DFT results

CH2CC + O → CHCC + OH reaction with all species adsorbed on Mo(321) by r2SCAN+rVV10//rev-vdW-DF2 (remark: not checked against measurements) → reaction energy (each species adsorbed separately) 0.22 eV
CCHCHCHC(C)CHC* → CCHC(C)CHCCHC* + H* on Ru(10-11) by r2SCAN+rVV10//rev-vdW-DF2 (remark: not checked against measurements) → reaction energy (each species adsorbed separately) -0.49 eV